Q: What does DFT-r2SCAN give for an ordered alloy with C substituting for 1 of 8 N atoms in AlN (space group P63mc) (wurtzite structure, neutral Al8N7C cell of symmetry Cm, in tension along [0001], other stresses relaxed) (remark: the cell distorts with no load, and only one orientation of that was followed)?
A: The d(Al–C) of the most stretched bond at tensile strain ε = 0% is 1.943 Å, the d(Al–C) of the most stretched bond at tensile strain ε = 1% is 1.953 Å, the d(Al–C) of the most stretched bond at tensile strain ε = 2.5% is 1.970 Å and the d(Al–C) of the most stretched bond at tensile strain ε = 3.1% is 1.979 Å.